Calculated properties

formula, symmetry, system, theory, result
tetragonal AgScSe2, "P-421m, tetragonal", "neutral vacancy on the silver sublattice, vs. pure elements, 32 atoms/cell", PET-OMat-S (machine-learned potential), defect formation enthalpy ΔH_f 0.12 eV
orthorhombic CoMoGe, "Pnma, orthorhombic", "(001) face, slab thickness = 10.4 Å", SevenNet-l3i5 (machine-learned potential), γ_surf 1.99 J/m²
monoclinic Pd2Co, "C2/m, monoclinic", "(100) face, slab thickness = 9.7 Å", HSE06, electron work function 4.46 eV
FeNiB, Ima2, -, LDA, magnetic moment per atom 0.67 Bohr magnetons per atom